Simulation summary

When In3NbHf2Ti6 in Cmmm, orthorhombic is calculated with optB88-vdW (remark: doubtful: it includes the strain energy of another functional's geometry), the energy of mixing from Ti2NbIn and Ti2HfIn in the P4/mmm structure is 5.66 meV/atom.